compound; space group; method; theoretical band gap [eV]
CuGaI2Br2; P1; HSE06; 3.1
SrZn2Ti2O7; Imm2; HSE06; 4.2
ScCuGe; Pnma; HSE06; 0.0
RbKZn2P2; P-3m1; HSE06; 1.6
Sr2Zn3Ga4Sn; P-4m2; r²SCAN; 0.0
VSe4; C2/c; HSE06; 1.5
Nb6Mo5Ge; Immm; r²SCAN; 0.0
Hg3BeS4; I-42m; GW (G0W0 from r2SCAN); 1.5
Sr2GaRuO6; Fm-3m; HSE06; 2.1
Y3CrS6; Pnnm; r²SCAN; 0.8
Li3Mg(CO3)(PO4); P2_1; HSE06; 7.5
LaYMn4Si4; P4/mmm; r²SCAN; 0.0